First-principles data

1. actinium oxyfluoride (#216): r2SCAN+rVV10 density 8.34 g/cm³, energy above competing phases 36 meV/atom, cohesive energy 6.67 eV/atom [measured: AcOF (Fm-3m): density 8.28 g/cm³ (298 K)]
2. Cu₃AgSe₃ (#148): r²SCAN density 6.66 g/cm³, energy above competing phases 36 meV/atom, cohesive energy 3.31 eV/atom, states at Fermi level 0.65 per eV per atom
3. trirutile WV₂O₆: r²SCAN density 6.69 g/cm³, energy above competing phases -20 meV/atom, cohesive energy 6.36 eV/atom [measured: density 6560 kg/m³]
4. Hf₃Ca₂O₈ (#12): r²SCAN density 6.75 g/cm³, energy above competing phases 62 meV/atom, cohesive energy 7.16 eV/atom
5. Sr4Zn3Ga (Pmm2): r²SCAN density 4.10 g/cm³, energy above competing phases 14 meV/atom, cohesive energy 2.07 eV/atom, states at Fermi level 0.70 per eV per atom
6. Hg₂P₂O₇·2H₂O (#2): r2SCAN+rVV10 density 5.51 g/cm³, energy above competing phases 4 meV/atom, cohesive energy 4.07 eV/atom
7. Zn₅Mn₃ (#65): r²SCAN density 7.25 g/cm³, energy above competing phases 22 meV/atom, cohesive energy 2.22 eV/atom, states at Fermi level 0.40 per eV per atom
8. CuLa₄LiO₈ (#65): r²SCAN density 6.85 g/cm³, energy above competing phases -27 meV/atom, cohesive energy 6.16 eV/atom